[DFT-PBEsol] SrSnS2 [R-3m]: elastic constant C13 = 44.82 GPa, elastic constant C33 = 88.39 GPa, elastic constant C44 = 45.64 GPa, Poisson's ratio (Hill average) = 0.271, longitudinal speed of sound in a polycrystal = 4.733 km/s, transverse speed of sound in a polycrystal = 2.654 km/s